DFT results

Task: estimate the r²SCAN result for monoclinic In4Al2NSbAs4 (space group Pm, monoclinic) (ε = +1.5% along [100], all other strain components zero).
Answer: min. optical phonon freq. at Γ (imag. as negative) 37.76 cm⁻¹

Task: estimate the GGA-PBEsol result for tetragonal YAl3N4 (yttrium aluminum nitride) (space group I-42m, tetragonal).
Answer: cell volume per atom 12 A^3/atom

Task: estimate the HSE06+BSE result for rhombohedral YCd2SbO6 (space group R3, rhombohedral) (under +0.75% shear between [0001] and [11-20]).
Answer: n_BSE(589 nm) 2.083

Q: What does PET-MAD-S 1.6 (machine-learned potential) give for tetragonal NaLiSe (sodium lithium selenide) (space group P42/mmc, tetragonal)?
A: The C44 is 9.06 GPa, the Poisson's ratio νH in the Hill approximation is 0.294, the aggregate compressional wave velocity VP is 4.220 km s⁻¹, the vt (polycrystal) is 2.279 km s⁻¹ and the θD^el is 269.3 K.

Task: estimate the PBEsol+DMFT result for HfNi4Au (space group F-43m).
Answer: long-time d-shell moment in the paramagnet (maximum over sites) 0.104 μ_B, max. instantaneous d moment 1.014 μ_B and quasiparticle mass enhancement 1.555

Q: What does r²SCAN give for zinc-blende BP (space group F-43m) (-3.6% uniaxial strain along [001], other dimensions held)?
A: The average nearest-neighbor distance is 1.939 Å, the shortest B–neighbor distance in the first coordination shell is 1.939 Å and the maximum first-shell bond length around boron is 1.939 Å.

Q: What does DSH give for rhombohedral Rb3Al2GaBi3H3 (space group R3, rhombohedral)?
A: The theoretical direct gap Eg,dir is 1.100 eV.

Q: What does PET-OMAD-S (machine-learned potential) give for wolframite-type ScNbO4 (space group P2/c, monoclinic)?
A: The Voigt–Reuss–Hill shear modulus is 60.74 GPa, the Hill Young's modulus EH is 162.4 GPa, the Poisson's ratio νH in the Hill approximation is 0.337, the aggregate compressional wave velocity VP is 7.129 km s⁻¹, the vt (polycrystal) is 3.538 km s⁻¹ and the θD^el is 523.5 K.

Task: estimate the evGW0@r²SCAN result for rhombohedral Cd2InAl3O8 (cadmium indium aluminum oxide) (space group R-3m, rhombohedral).
Answer: theoretical direct gap Eg,dir 4.104 eV

Task: estimate the r²SCAN+rVV10 result for tetragonal CaPt2BP (space group I4mm, tetragonal).
Answer: D(E) averaged from about 0.2 eV below to about 0.2 eV above EF 0.404 states/eV per atom

Task: estimate the r²SCAN result for triclinic HgGa2SeTe3 (space group P1, triclinic).
Answer: enthalpy of formation -0.4 eV/atom

Q: What does GGA-PBEsol give for cubic intermetallic Co4Ti3Fe (space group Im-3m, cubic) (lattice fixed to that of Co4Mn3Fe)?
A: The min. optical phonon freq. at Γ (imag. as negative) is -32.21 cm⁻¹.

Task: estimate the PET-MAD-S 1.6 (machine-learned potential) result for tetragonal Zn5S3Te2 (space group I-4m2, tetragonal).
Answer: incompressibility 62 GPa

Q: What does r²SCAN+rVV10 give for Ge3Si6C (space group Cm) (-1.5% uniaxial strain along [001])?
A: The cell volume per atom is 18 A^3/atom.

Q: What does AK13 give for trigonal CdHgZn6Te8 (cadmium mercury zinc telluride) (space group P3m1, trigonal)?
A: The hole effective mass mh* harmonically averaged over directions is 0.412 m_0.

Task: estimate the HSE12s result for tetragonal Li4ZrS4 (lithium zirconium sulfide) (space group I-42m, tetragonal).
Answer: cell volume per atom 22 A^3/atom